{"compound": "Y4AsTe3", "space_group": "I4/mmm", "method": "r2SCAN+rVV10", "unscreened plasma energy of free electrons [eV]": 4.51, "least unscreened plasma energy over polarisations [eV]": 2.64, "lowest plasmon [eV]": 1.84, "width of clear window above plasmon [eV]": 0.00, "sunlight absorbed by an opaque piece [%]": 50, "daylight through a 10 nm film [%]": 76}
{"compound": "MgRu6As4", "space_group": "P-6m2", "method": "r2SCAN meta-GGA", "unscreened plasma energy of free electrons [eV]": 3.05, "least unscreened plasma energy over polarisations [eV]": 2.63, "lowest plasmon [eV]": 21.93, "sunlight absorbed by an opaque piece [%]": 45, "daylight through a 10 nm film [%]": 26, "width of hyperbolic range [eV]": 0.00}